First-principles data

Crystal, experimental value, Method, Bulk elastic modulus [GPa]
wurtzite cuprous chloride, "CuCl (sphalerite, F-43m): bulk modulus = 39.3 GPa", RPBE, 38